According to DFT-r2SCAN, CsRbPbSi (I4<sub>1</sub>/a) (temperature: 300) has a κ<sub>L</sub> along c at 300 K (r2SCAN-BTE) of 0.23 W/(m K).
According to DFT-r2SCAN, Be<sub>2</sub>SiO<sub>4</sub> (R-3) (temperature: 300, grain: 1000) has a κ<sub>L</sub> along c at 300 K (r2SCAN-BTE) of 80.95 W/(m K).
At the DFT-r2SCAN level, SrTiPd<sub>2</sub>Sb<sub>2</sub> (I-42d) (temperature: 300) shows a κ<sub>L</sub> along c at 300 K (r2SCAN-BTE) of 1.59 W/(m K).
According to DFT-r2SCAN, ZnSiN2 (I-42d) (temperature: 300) has a κ<sub>L</sub> along c at 300 K (r2SCAN-BTE) of 57.72 W/(m K).
According to DFT-r2SCAN, HfWCo2Si2 (P-4m2) (temperature: 300) has a κ<sub>L</sub> along c at 300 K (r2SCAN-BTE) of 20.27 W/(m K).
According to DFT-r2SCAN, TlCuHfS<sub>3</sub> (Cmcm) (temperature: 300) has a κ<sub>L</sub> along c at 300 K (r2SCAN-BTE) of 1.92 W/(m K).
According to DFT-r2SCAN, PbGeO3 (Cmc21) (temperature: 300) has a κ<sub>L</sub> along c at 300 K (r2SCAN-BTE) of 1.65 W/(m K).
At the r2SCAN+rVV10 level, AgAl<sub>3</sub>Sb<sub>2</sub>Te<sub>2</sub> (Pmc2<sub>1</sub>) (temperature: 300) shows a κ<sub>L</sub> along c at 300 K (r2SCAN-BTE) of 2.70 W/(m K).
According to DFT-r2SCAN, Ga<sub>2</sub>Cr<sub>3</sub>O<sub>12</sub> (R-3) (temperature: 300) has a κ<sub>L</sub> along c at 300 K (r2SCAN-BTE) of 1.06 W/(m K).
At the DFT-r2SCAN level, KBa<sub>2</sub>GaO<sub>4</sub> (Pnma) (temperature: 300) shows a κ<sub>L</sub> along c at 300 K (r2SCAN-BTE) of 1.34 W/(m K).
According to DFT-r2SCAN, RbB2AsO6 (Pna21) (temperature: 300) has a κ<sub>L</sub> along c at 300 K (r2SCAN-BTE) of 1.89 W/(m K).
At the DFT-r2SCAN level, Cs<sub>4</sub>Hg<sub>3</sub>Zn<sub>3</sub>Si<sub>2</sub>Se<sub>12</sub> (C2/c) (temperature: 300) shows a κ<sub>L</sub> along c at 300 K (r2SCAN-BTE) of 0.26 W/(m K).
At the DFT-r2SCAN level, La<sub>4</sub>YbSi<sub>3</sub>O<sub>13</sub> (P6<sub>3</sub>) (temperature: 300) shows a κ<sub>L</sub> along c at 300 K (r2SCAN-BTE) of 1.76 W/(m K).
According to DFT-r2SCAN, LaB<sub>3</sub>O<sub>6</sub> (Pca2<sub>1</sub>) (temperature: 300) has a κ<sub>L</sub> along c at 300 K (r2SCAN-BTE) of 9.47 W/(m K).
According to DFT-r2SCAN, Ag<sub>2</sub>HgSiTe<sub>4</sub> (Pc) (temperature: 300) has a κ<sub>L</sub> along c at 300 K (r2SCAN-BTE) of 0.47 W/(m K).
At the r2SCAN+rVV10 level, TlIn3P4 (P-43m) (temperature: 300) shows a κ<sub>L</sub> along c at 300 K (r2SCAN-BTE) of 21.28 W/(m K).
According to DFT-r2SCAN, Cu2SiS3 (Imm2) (temperature: 300) has a κ<sub>L</sub> along c at 300 K (r2SCAN-BTE) of 6.12 W/(m K). In the lab, Cu2SiS3 (high-temperature modification) shows a thermal conductivity of 2.3 W/(m K) (sample with excess chalcogen).
According to DFT-r2SCAN, Be<sub>3</sub>Sn<sub>2</sub>P<sub>4</sub>Se (I-4m2) (temperature: 300, grain: 20) has a κ<sub>L</sub> along c at 300 K (r2SCAN-BTE) of 17.25 W/(m K).
At the r2SCAN+rVV10 level, Be<sub>2</sub>PN<sub>3</sub> (Cmc2<sub>1</sub>) (temperature: 300) shows a κ<sub>L</sub> along c at 300 K (r2SCAN-BTE) of 144.86 W/(m K).
At the r2SCAN+rVV10 level, Hg<sub>2</sub>GaTe<sub>3</sub>I (Pmn2<sub>1</sub>) (temperature: 300) shows a κ<sub>L</sub> along c at 300 K (r2SCAN-BTE) of 0.60 W/(m K).
At the DFT-r2SCAN level, Ca2Tm3As3TeS (Cm) (temperature: 300) shows a κ<sub>L</sub> along c at 300 K (r2SCAN-BTE) of 3.89 W/(m K).
At the DFT-r2SCAN level, AlSi2C2N (R3m) (temperature: 300) shows a κ<sub>L</sub> along c at 300 K (r2SCAN-BTE) of 214.54 W/(m K).
According to r2SCAN+rVV10, Mg<sub>3</sub>BiN (P6<sub>3</sub>/mmc) (temperature: 300) has a κ<sub>L</sub> along c at 300 K (r2SCAN-BTE) of 4.02 W/(m K).
At the DFT-r2SCAN level, K4MgBi2 (R-3m) (temperature: 300) shows a κ<sub>L</sub> along c at 300 K (r2SCAN-BTE) of 0.72 W/(m K).